| Crystal | Space group | System | Theory | Remark | ħω_p of the lowest plasmon (most conductive polarisation or polarisation average) [eV] |
|---|---|---|---|---|---|
| ScPtGe | Pnma | - | r²SCAN, for the best-conducting or the mean polarisation | - | 16.86 |
| PdZn2 | Pnma, orthorhombic | wavelength: 633, thickness: 10 | r²SCAN, for the best-conducting or the mean polarisation | above a zero of ε1 at 3.26 eV that is too damped to count | 12.73 |
| CaIn2Te | I4/mmm | wavelength: 633, thickness: 10 | PBEsol, for the best-conducting or the mean polarisation | - | 12.30 |
| CuGaAl | F-43m, cubic | - | r²SCAN, for the best-conducting or the mean polarisation | above a zero of ε1 at 1.96 eV that is too damped to count | 15.08 |
| Hg2CdSe | P4/mmm, tetragonal | - | r²SCAN+rVV10, for the best-conducting or the mean polarisation | - | 10.76 |
| CsCl-type LiHg | Pm-3m | - | r²SCAN+rVV10, for the best-conducting or the mean polarisation | - | 5.99 |
| YScP | Pnma, orthorhombic | wavelength: 633, thickness: 10 | PBEsol, for the best-conducting or the mean polarisation | above a zero of ε1 at 1.24 eV that is too damped to count | 15.68 |
| α-TiPd | - | - | r²SCAN, for the best-conducting or the mean polarisation | above a zero of ε1 at 1.98 eV that is too damped to count | 11.31 |
| Mg6Pd | I4/mmm | wavelength: 532, thickness: 10 | PBE, for the best-conducting or the mean polarisation | - | 10.56 |
| TaFeP | Pnma, orthorhombic | - | r²SCAN, for the best-conducting or the mean polarisation | - | 23.77 |
| SrBi7 | Pm-3m | - | r²SCAN, for the best-conducting or the mean polarisation | - | 4.40 |
| BaAl6Ge2 | P4/mmm, tetragonal | - | r²SCAN, for the best-conducting or the mean polarisation | - | 13.18 |
| Ba2Ru2Ge | Immm | wavelength: 633, thickness: 10 | PBEsol, for the best-conducting or the mean polarisation | - | 10.41 |
| Ca2Mg3Ag | P63/mmc, hexagonal | - | r²SCAN, for the best-conducting or the mean polarisation | - | 9.64 |
| RbCu2S2 | Pnnm, orthorhombic | - | r²SCAN, for the best-conducting or the mean polarisation | - | 1.99 |
| Li5Hg2Bi | P4/mmm | - | r²SCAN+rVV10, for the best-conducting or the mean polarisation | above a zero of ε1 at 2.71 eV that is too damped to count | 10.48 |